Computed values

Compound	Symmetry	Method	ΔH_f [eV atom⁻¹]
MgSc3Zr2N6	C2/m	r²SCAN	-1.97